DFT results

formula	system	theory	average Bader charge of Mg [e]	average Bader charge of Zr [e]	average Bader charge of O [e]
antipolar orthorhombic Pbca ZrO2 with a magnesium cation fraction of 3.12% and a compensating oxygen-vacancy concentration of 1.56% of O sites	coherent with the (111) plane of the polar phase at +1% biaxial strain, in its own most stable orientation, one SQS supercell (Zr31MgO63)	r2SCAN+rVV10	1.77	2.69	-1.35